| Formula | Space group | System | Theory | Remark | Result |
|---|---|---|---|---|---|
| Nb-doped stepped Mo(321) (one dopant atom on the Mo site 4.0 Å below the surface) | - | - | rev-vdW-DF2 | - | height of Nb above the clean surface's top atoms -4.00 Å; displacement of Nb from the lattice site 0.01 Å; distance from Nb to the nearest Mo 2.73 Å; Bader charge of Nb 0.56 e; largest displacement of a host atom 0.04 Å |
| C | Fd-3m | S on C's site next to interstitial C, charge +1, spin 1/2, about C1 symmetry, nucleus: C with 4 C at 1.51 to 1.56 Å, 2.26 Å from the atom with the most spin | PBEsol on HSE06 geometries | - | isotropic ¹³C hyperfine coupling a 35.9 MHz; axial ¹³C hyperfine coupling b (A∥ = a + 2b) 3.51 MHz; net spin on the atom (in its Voronoi cell) 0.032 electrons |
| zinc blende AlN with Ga on 12.5% of the cation sites and La on 12.5% of the cation sites | - | stress-free, one quasi-random Al36Ga6La6N48 cell | HSE06 on r2SCAN+rVV10 geometries | not checked against measurements | energy relative to the wurtzite phase 33.2 meV per formula unit |
| α-quartz SiO2 | P3221 | C on Si's site next to N on O's site, in its lowest form at each charge | DD-r2SCAN | not checked against measurements | relaxation volume (charge -1, Fermi level at the valence band top) -24.5 Å³; relaxation volume (charge -1, Fermi level at the conduction band bottom) -45.1 Å³; slope of the formation energy with tensile biaxial strain in the (001) plane (charge -1, Fermi level at the valence band top) 88 meV/%; slope of the formation energy with tensile strain under uniaxial stress along [100] (charge -1, Fermi level at the valence band top, minimum over orientations) 8 meV/%; slope of the formation energy with tensile strain under uniaxial stress along [100] (charge -1, Fermi level at the valence band top, maximum over orientations) 53 meV/% |
| amorphous In-Zn oxide (In:Zn = 5:1) | - | H that isn't a hydroxyl's at interstitial H (charge 0; with a neutral H atom or a hole on O) | LAK on r2SCAN geometries | a learned potential made the glass; such forms are almost never the stable ones; most sites ionize in HSE06 | isotropic ¹H hyperfine coupling (mean over 4 sites) 813 MHz; isotropic ¹H hyperfine coupling (lowest of 4 sites) 613 MHz; isotropic ¹H hyperfine coupling (highest of 4 sites) 1115 MHz; scatter (1σ) of the isotropic ¹H hyperfine coupling (over 4 sites) 218 MHz |
| 4H-carborundum | P63mc, no. 186 | complex of vanadium substituting for Si and B substituting for C, 4H polytype, charge -1, spin 1/2, on the quasi-cubic site of C and the quasi-cubic site of Si, about Cs symmetry, nucleus: C with 3 Si at 1.85 to 1.86 Å and 1 V at 1.97 Å, 1.97 Å from the atom with the most spin, mean of 2 alike | PBEsol on HSE06 geometries | a mean over unlike nuclei or directions; sensitive to the k-mesh | isotropic ¹³C hyperfine coupling a -12.6 MHz; axial ¹³C hyperfine coupling b (A∥ = a + 2b) 0.65 MHz; net spin on the atom (in its Voronoi cell) 0.005 electrons |
| aqueous-phase attack of the HF2⁻ ion that cleaves the Si–N bond of Si(NHSiH3)2(NH2)-NHSiH3 (a cluster representing silicon nitride) | - | associative attack at 1 molar etchant, with 3 more water molecules included explicitly | ωB97M-V/SMD//B3LYP-D4 | this method missed its lab check; probably overstates the barrier, as another protonated group would leave first; ωB97M-V's Si-N barriers are far below those from measured etch rates | gas-phase electronic part of the Gibbs energy barrier at 25 °C 89.8 kJ/mol; continuum solvation part of the Gibbs energy barrier at 25 °C -12.6 kJ/mol; zero-point part of the Gibbs energy barrier at 25 °C -2.8 kJ/mol; thermal enthalpy part of the Gibbs energy barrier at 25 °C -4.1 kJ/mol |
| Br in place of one Si atom in the top plane of the Si-terminated C49-TiSi2(021) surface | - | axes a < c < b, Br relaxes off the site | r2SCAN+rVV10 on rescaled rev-vdW-DF2 geometries | the same calculation in rev-vdW-DF2 missed its lab check on pure metals; the real surface would probably be partly covered by its own adatoms | substitution energy (Br taken from gaseous HBr minus ½ H2, Si returned to solid Si) -1.78 eV; segregation energy (from the like site 5.4 Å deep, negative if this site is favored) -4.86 eV |
| InAl3P4 | P-43m, no. 215 | Ir substituting for In, ordered alloy | DFT-HSE06 | a charge may not be stable | lowest stable charge -2 e |
| clean Si(001)-2×1 | - | reaction B2H6(g) → BH3* + BH3* (dissociative adsorption; the two halves go to opposite ends of two neighbouring dimers) at whichever two nearby dimer atoms give the lowest path (bare Si and bare Si), 2.36 nm² cell | transition-state theory on r2SCAN+rVV10 | this method missed its lab check on barriers | log10 of the rate of crossing the barrier in s⁻¹ (from the gas at 1 Torr, per free site, 400 °C) 4.7; log10 of the rate of crossing the barrier in s⁻¹ (from the gas at 1 Torr, per free site, 600 °C) 4.2; log10 of the rate of crossing the barrier in s⁻¹ (from the gas at 1 Torr, per free site, 800 °C) 3.9; log10 of the rate of crossing the barrier in s⁻¹ (from the gas at 1 Torr, per free site, 1000 °C) 3.7 |
| breakdown of Ir(CH2CH)(C2H4) already adsorbed on iridium (100) into Ir(C2H4)* and CH2CH* | - | - | r2SCAN+rVV10//rev-vdW-DF2 | this method puts whole depositions too far uphill | reaction energy (each species adsorbed separately) -0.27 eV |
| titanium trialuminide | I4/mmm, no. 139 | anti-site disordering, D0₂₂, long-range order parameter S = 0.50 (S = 1 fully ordered, S = 0 random), ferromagnetic starting moments | DFT-PBEsol | a cell changed shape, which a film might not allow; relaxed without spin | shortest distance from Ti to the nearest Ti 2.74 Å; shortest distance from Ti to the nearest Al 2.68 Å; shortest distance from Al to the nearest Al 2.66 Å |
| clean Pt(111) surface | - | surface Pt atom (bonded to 9 Pt, and to Cl of the adsorbate; level with the adsorbate-free surface's top heavy atom; one of 3 alike) beside adsorbed atomic Cl, coverage = 0.94/nm2 | r2SCAN ΔSCF on r2SCAN+rVV10 geometries | - | core-level Pt 4f7/2 binding energy (from the Fermi level, calibrated to one measured line) 70.96 eV; core-level Pt 4f7/2 binding-energy shift (relative to the substrate's own line) -0.10 eV; initial-state part of the Pt 4f7/2 shift (relative to the substrate's own line) -0.22 eV; final-state (screening) part of the Pt 4f7/2 shift (relative to the substrate's own line) 0.12 eV |
| a free-standing (-111) film of 6 cation layers cut from monoclinic (P21/c) ZrO2 | - | bare, doped with 1 Al for Zr and 1 F for O per 44 Å² cell, dopants in the second cation layer | one-shot HSE06 on r2SCAN+rVV10 orbitals and geometries | not checked against measurements | solution energy (taking up corundum and HF and giving off monoclinic ZrO2 and H2O) 0.276 eV per Al |
| amorphous In-Ga oxide (In:Ga = 1:5) | - | Ga atom (bonded to 4 O; 3.86 Å from the defect) at an O vacancy (charge 0; the missing O was bonded to 3 Ga; nearest metals Ga at 1.9 Å, Ga at 2.2 Å, Ga at 2.4 Å, Ga at 2.6 Å and Ga at 3.9 Å) | DFT-r2SCAN | not checked against measurements; a learned potential made the glass; with the core hole its sign may differ | initial-state Ga 1s binding-energy shift (relative to its element's mean in the defect-free film) -0.46 eV; initial-state Ga 1s binding-energy shift (relative to the same atom without the defect) -0.15 eV |
| CCHCC adsorbed on the Si-terminated HfSi(210) surface (b < c < a) | - | - | r2SCAN+rVV10//rev-vdW-DF2 | the same calculation in rev-vdW-DF2 missed its lab check | formation energy (against CH4(g) and H2(g)) 6.60 eV |